SiO2 on the polar planes of Al0.25Ga0.75N, Al atom (bonded to 4 N at 1.87 to 1.89 Å; 1.9 Å from the defect's centre; 1.4 Å into the Al0.25Ga0.75N from the interface at the N face (000-1) of Al0.25Ga0.75N) at an N dangling bond (backed by two Al and one Ga) (charge 0; spin moment 1 μB; 1.0 Å into the Al0.25Ga0.75N from the interface at the N face (000-1) of Al0.25Ga0.75N) in a stack by HSE06 ΔSCF (remark: atoms' shifts narrowly missed their lab check; one small model of the interface; the mean of any spin-split line; the frozen core made Al's shifts 12% off in test molecules) -> core-level Al 2p binding-energy shift (relative to the mean line inside the Al0.25Ga0.75N without the defect) -0.03 eV